Computed values

When Al3BAsP3 (Cm, #8) is calculated with PET-MAD-S 1.6 (machine-learned potential), the cell volume per atom is 18.8 Å³/atom.

When a neutral Cl-on-Br antisite in Li4Cl3Br (Pm-3m) (32-atom cell, from the pure elements) is calculated with PBEsol, the ΔEf is -0.52 eV.

When a neutral Zn vacancy (site 5 of 6) in CdZn3S3Se (P3m1) (48-atom cell) is calculated with PBEsol (remark: doubtful: the moment doesn't fit the electron count, so bands are partly filled on this k-mesh), the calculated widest band gap in the vicinity of the Fermi level is 1.073 eV and the calculated HOMO-LUMO gap is 0.000 eV.

We ran PBEsol+DMFT on the (101) surface of MnCo5 (P4/mmm) (4.7 Å film) and found that its largest long-lived d-shell local moment in the paramagnetic state is 3.572 Bohr magnetons and its largest instantaneous d-electron local moment is 3.722 Bohr magnetons.

When SrNiGeN (P4/nmm, #129) is calculated with MGGAC (remark: doubtful), the electronic density of states near the Fermi level (within about 0.2 eV) is 0.256 states/eV per atom.

When intermetallic RuPt(110) surface (P4/mmm, #123) (9.5 Å film) is calculated with r2SCAN+rVV10, the calculated band gap is 0.00 eV.

We ran PBEsol+DMFT on substitutional Si on the In site (Si_In) in strontium indium chromium oxide Sr3InCrO6 (R-3c, #167) (1 in 4) (remark: not the ground state) and found that its largest long-lived d-shell local moment in the paramagnetic state is 2.917 Bohr magnetons and its largest instantaneous d-electron local moment is 3.048 Bohr magnetons.

We ran vdW-DF2 on a sheet of Tl2ReBr6 (C2/m) (2 layers) (remark: not the ground state) and found that its maximum local spin moment is 2.263 Bohr magnetons.

When the barium strontium nickel oxide BaSrNiO4 (Cmcm, #63) is calculated with r2SCAN (remark: doubtful: it includes the strain energy of another functional's geometry), the enthalpy of formation is -2.15 eV per atom.

We ran r2SCAN+D3(BJ)-ATM+SOC on a neutral vacant Se site (Va_Se) (site 1 of 2) in a sheet of Zr3Se4Te2 (27-atom cell, from the pure elements) (remark: doubtful: it includes the strain energy of another functional's geometry) and found that its ΔEf is 3.34 eV.

When a neutral In antisite on the Al site (In_Al) in InAlB2P4 (Pmm2, #25) (32-atom cell) is calculated with r2SCAN, the mean outward displacement of first-shell atoms from the defect site is 0.123 Å and the largest host-atom relaxation distance is 0.125 Å.

We ran r2SCAN+SOC on a neutral vacant Mo site (Va_Mo) (site 1 of 2) in a sheet of tantalum molybdenum sulfide TaMo2S6 (27-atom cell) and found that its electronic density of states near the Fermi level (within about 0.4 eV) is 0.453 states/eV per atom.

When a neutral W antisite on the Nb site (W_Nb) (site 4 of 6) in intermetallic Nb14WRh (Cmmm, #65) (32-atom cell) is calculated with LDA, the electronic density of states near the Fermi level (within about 0.4 eV) is 1.046 states/eV per atom.

When the silver tin telluride Ag2SnTe3 (Cmc2_1, #36) is calculated with PBEsol, the enthalpy of formation is -0.06 eV per atom.

We ran PET-OMAD-S (machine-learned potential) on the (110) surface of WSnS3Te (Imm2) (10.5 Å film) and found that its surface energy γ is 0.34 J/m^2.

We ran PBEsol+DMFT on ReMoAu10 (Imm2) and found that its largest long-lived d-shell local moment in the paramagnetic state is 1.533 Bohr magnetons and its largest instantaneous d-electron local moment is 2.356 Bohr magnetons.

We ran HSE06 on barium iridium trioxide(10-10) surface (P6_3mc, #186) (14.8 Å film) and found that its electron work function is 3.43 eV.

When MnGa2S3Te (P1) is calculated with SOGGA, the maximum local spin moment is 4.214 Bohr magnetons.

When BaCaAu2 (Fm-3m) is calculated with MS0 (remark: doubtful: it includes the strain energy of another functional's geometry), the enthalpy of formation is -0.68 eV per atom.

We ran r2SCAN+rVV10 on the cesium tin oxide Cs2Sn2O3 (R-3m, #166) and found that its calculated widest band gap in the vicinity of the Fermi level is 1.144 eV and its calculated HOMO-LUMO gap is 1.144 eV.

When a sheet of TaOI2 (C2/m) (1 layer) is calculated with LDA, the electron affinity χ is 4.36 eV.

When KCO2H(100) surface (Cmcm, #63) (5.8 Å film) is calculated with r2SCAN, the surface energy γ is 0.31 J/m^2.

When YInCu2Sn2S6 (C2) is calculated with r2SCAN, the average distance between Y and its 6 nearest neighbours is 2.750 Å and the average distance between In and its 6 nearest neighbours is 2.671 Å.

We ran DD-PBE0 on Lu substituting for Gd in RbGd2CuS4 (Cmcm) (25% Lu) and found that its calculated widest band gap in the vicinity of the Fermi level is 1.694 eV, its calculated HOMO-LUMO gap is 1.694 eV, its net magnetic moment of the simulation cell (spin only) is 21 Bohr magnetons and its maximum local spin moment is 6.831 Bohr magnetons.

When the (001) surface plane of potassium palladium telluride K2Pd3Te4 (Fmmm, #69) (6.7 Å film) is calculated with mTASK, the ionization potential (IP) is 3.20 eV.

We ran rev-vdW-DF2 on Pd6Ge2As(10-10) surface (P-62m, #189) (17.8 Å film) and found that its electronic density of states near the Fermi level (within about 0.2 eV) is 0.254 states/eV per atom.

Measurements on SnSe2 (P-3m1) find a band gap of 1.0 eV (n-type). When 1T-stannic selenide (P-3m1, #164) is calculated with HSE06, the calculated widest band gap in the vicinity of the Fermi level is 1.305 eV and the calculated HOMO-LUMO gap is 1.305 eV.

When the (11-20) surface plane of scandium copper phosphide ScCu4P2 (R-3m, #166) (5.9 Å film) is calculated with HSE06 (remark: doubtful: it includes the strain energy of another functional's geometry), the surface energy γ is 1.21 J/m^2.

We ran WC on Li substituting for Ag in AgAl7 (Fm-3m) (1 in 4) and found that its electronic density of states near the Fermi level (within about 0.4 eV) is 0.366 states/eV per atom.

When N substituting for O (site 1 of 3) in BaPbHf2O6 (Imm2) (1 in 18) is calculated with HSE06 (remark: doubtful: the step to a band edge, which was taken from another method's bands, may not hold here), the calculated HOMO-LUMO gap is 1.264 eV.

We ran LAK on a neutral Al antisite on the Sb site (Al_Sb) (site 2 of 2) in Ga5AlN3Sb3 (Cm, #8) (36-atom cell, from the pure elements) (remark: doubtful: it includes the strain energy of another functional's geometry) and found that its ΔEf is 1.56 eV.

We ran PBEsol on substitutional Ta on the Np site (Ta_Np) (next to 4 O and 2 S) in Np4SO3 (Pm-3m, #221) (25% Ta) and found that its ⟨dNN⟩ (dopant site, 6-fold coordination) is 2.501 Å and its ΔV/V (per-atom volumes) is -1.379 %.